First-principles data

rhombohedral GeSc$_2$Te$_4$ (R$\bar{3}$m, No. 166) by r2SCAN+rVV10 -> lowest optical phonon frequency at Γ (imaginary shown as negative) 44.29 cm⁻¹
rhombohedral Y$_3$B$_2$ (R$\bar{3}$m, No. 166) by r2SCAN+D3(BJ) -> lowest optical phonon frequency at Γ (imaginary shown as negative) 58.81 cm⁻¹
monoclinic sodium metaborate (NaBO$_2$) (C2/c, No. 15) by HSE06+D3 -> lowest optical phonon frequency at Γ (imaginary shown as negative) 71.72 cm⁻¹
CaNiC2 (Amm2) by DFT (r2SCAN) -> formation energy per atom -0.32 eV atom⁻¹